Task: estimate the r2SCAN+rVV10 result for cubic GaN(100)/tetragonal AcOBr(001).
Answer: work of separation 1.69 J/m², shortest distance across 2.52 Å and interface dipole 1.50 eV

Task: estimate the r2SCAN+rVV10 result for cubic RuSi(110)/cubic antiperovskite Ca<sub>3</sub>PN(110).
Answer: work of separation 2.41 J/m², shortest distance across 1.73 Å and interface dipole 3.54 eV

Task: estimate the r2SCAN+rVV10 result for Ag(001) on Sc-terminated ScB<sub>2</sub>(0001) (aluminium diboride structure).
Answer: work of separation 2.84 J/m², work of adhesion (at most twice the metal's surface energy) 2.59 J/m², contact angle 0 degrees and spacing 2.41 Å

Q: What does r2SCAN+rVV10 give for Os(0001) on W<sub>2</sub>C(101) (ζ-Fe2N structure)?
A: The work of separation is 4.68 J/m², the work of adhesion (at most twice the metal's surface energy) is 4.68 J/m², the contact angle is 73 degrees and the spacing is 2.07 Å.

Task: estimate the r2SCAN+rVV10 result for trigonal PtS<sub>2</sub>(0001)/rhombohedral RbSmO<sub>2</sub>(0001).
Answer: work of separation 0.40 J/m², shortest distance across 3.49 Å and interface dipole 3.41 eV

Q: What does r2SCAN+rVV10 give for Ta(110) on Al-ended Ti2AlC(0001) (211 MAX structure)?
A: The work of separation is 4.16 J/m², the work of adhesion (at most twice the metal's surface energy) is 4.16 J/m², the contact angle is 63 degrees and the spacing is 2.27 Å.

Task: estimate the r2SCAN+rVV10 result for orthorhombic IrSi(101)/trigonal NiTe<sub>2</sub>(0001).
Answer: work of separation 1.17 J/m², shortest distance across 2.66 Å and contact potential 0.49 eV

Q: What does r2SCAN+rVV10 give for V(110) on SrHfO<sub>3</sub>(001) (orthorhombic perovskite structure) (remark: this method failed a lab check: a work of adhesion's change between two substrates)?
A: The work of separation is 2.46 J/m², the work of adhesion (at most twice the metal's surface energy) is 2.46 J/m² and the contact angle is 99 degrees.

Task: estimate the r2SCAN+rVV10 result for Ta<sub>2</sub>Se (2L) (remark: this method failed a lab check: work of separation).
Answer: work of separation 0.547 J/m²

Q: What does r2SCAN+rVV10 give for hexagonal Pt<sub>2</sub>B(0001)/cubic CrN(100) (remark: this method failed a lab check: work of separation)?
A: The work of separation is 2.21 J/m².

Q: What does r2SCAN+rVV10 give for rhombohedral CrCl<sub>3</sub>(0001)/rock-salt MgO(100)?
A: The work of separation is 0.32 J/m², the shortest distance across is 3.05 Å and the interface dipole is -0.04 eV.

Task: estimate the r2SCAN+rVV10 result for cubic ZrRu(111)/orthorhombic CoAsS(010) (remark: this method failed a lab check: work of separation).
Answer: work of separation 2.79 J/m²

Task: estimate the r2SCAN+rVV10 result for tetragonal TaO<sub>2</sub>(100)/CsCl-type SmRh(111).
Answer: work of separation 2.17 J/m², shortest distance across 2.16 Å and contact potential 0.84 eV

Q: What does r2SCAN+rVV10 give for orthorhombic PbZrO<sub>3</sub>(001)/hexagonal YCuO<sub>2</sub>(11-20)?
A: The work of separation is 1.85 J/m², the shortest distance across is 2.24 Å and the interface dipole is 0.08 eV.

Task: estimate the r2SCAN+rVV10 result for tetragonal SnO(001)/chalcopyrite CuAlTe<sub>2</sub>(001).
Answer: work of separation 0.14 J/m², shortest distance across 3.89 Å and interface dipole -0.53 eV

Q: What does r2SCAN+rVV10 give for cubic Ir(100)/tetragonal BaSrTi<sub>2</sub>O<sub>6</sub>(110) [perovskite (100)] (remark: this method failed a lab check: work of separation)?
A: The work of separation is 2.96 J/m².

Q: What does r2SCAN+rVV10 give for Pmmm KAuO2(001) on Ia-3 Gd2O3(110)?
A: The work of separation is 0.47 J/m², the shortest distance across is 2.36 Å and the interface dipole is -2.42 eV.

Task: estimate the r2SCAN+rVV10 result for L12 CuAu<sub>3</sub>(110)/phase III KNO<sub>3</sub>(11-20) (remark: this method failed a lab check: work of separation).
Answer: work of separation 0.42 J/m²

Q: What does r2SCAN+rVV10 give for cubic CoAl(111)/orthorhombic CaH<sub>2</sub>(001) (remark: this method failed a lab check: work of separation)?
A: The work of separation is 2.25 J/m².

Q: What does r2SCAN+rVV10 give for orthorhombic PdSi(101)/tetragonal InGaAs<sub>2</sub>(112) [zincblende (110)] (remark: this method failed a lab check: work of separation)?
A: The work of separation is 1.24 J/m².

Task: estimate the r2SCAN+rVV10 result for Td-WTe<sub>2</sub>(001)/cubic Nb<sub>3</sub>Ge(111).
Answer: work of separation 1.86 J/m², shortest distance across 2.74 Å and contact potential 1.01 eV

Task: estimate the r2SCAN+rVV10 result for tetragonal AlInP<sub>2</sub>(100) [zincblende (110)]/tetragonal CuInS<sub>2</sub>(110).
Answer: work of separation 1.79 J/m², shortest distance across 2.24 Å and interface dipole 0.11 eV

Q: What does r2SCAN+rVV10 give for cubic Co<sub>2</sub>MnGa(100)/cubic MgS(100) (remark: this method failed a lab check: work of separation)?
A: The work of separation is 1.39 J/m².

Task: estimate the r2SCAN+rVV10 result for orthorhombic Ca<sub>2</sub>SnO<sub>4</sub>(101)/cubic GaP(110).
Answer: work of separation 1.02 J/m², shortest distance across 1.89 Å and interface dipole -1.57 eV

Task: estimate the r2SCAN+rVV10 result for orthorhombic RbO(011)/triclinic In<sub>4</sub>Sn<sub>3</sub>O<sub>12</sub>(001).
Answer: work of separation 1.00 J/m², shortest distance across 2.12 Å and interface dipole -3.24 eV

Q: What does r2SCAN+rVV10 give for Ni(001) on HfO<sub>2</sub>(101) (tetragonal zirconia structure) (remark: this method failed a lab check: a work of adhesion's change between two substrates)?
A: The work of separation is 1.66 J/m², the work of adhesion (at most twice the metal's surface energy) is 1.66 J/m² and the contact angle is 115 degrees.

Q: What does r2SCAN+rVV10 give for tetragonal Mo<sub>5</sub>Si<sub>3</sub>(100)/NaCl-type ThGe(100)?
A: The work of separation is 3.16 J/m², the shortest distance across is 2.48 Å and the contact potential is 0.42 eV.

Q: What does r2SCAN+rVV10 give for tetragonal Sr<sub>2</sub>ZnN<sub>2</sub>(001)/paraelectric BaAl<sub>2</sub>O<sub>4</sub>(0001)?
A: The work of separation is 1.73 J/m², the shortest distance across is 1.88 Å and the interface dipole is -2.20 eV.

Q: What does r2SCAN+rVV10 give for Ag(111) on HfSi<sub>2</sub>(101) (C49 structure)?
A: The work of separation is 2.08 J/m², the work of adhesion (at most twice the metal's surface energy) is 2.08 J/m², the contact angle is 47 degrees and the spacing is 1.93 Å.

Task: estimate the r2SCAN+rVV10 result for orthorhombic Zn<sub>2</sub>SnO<sub>4</sub>(010) [spinel (110)]/cubic CuI(110).
Answer: work of separation 0.81 J/m², shortest distance across 2.00 Å and interface dipole -0.50 eV

Task: estimate the r2SCAN+rVV10 result for Td-WTe<sub>2</sub>(001)/γ′-Cu<sub>3</sub>Al(021).
Answer: work of separation 0.60 J/m², shortest distance across 2.47 Å and contact potential -0.19 eV

Task: estimate the r2SCAN+rVV10 result for rhombohedral Al<sub>4</sub>C<sub>3</sub>(0001)/cubic CrN(100).
Answer: work of separation 2.05 J/m², shortest distance across 2.01 Å and interface dipole -0.37 eV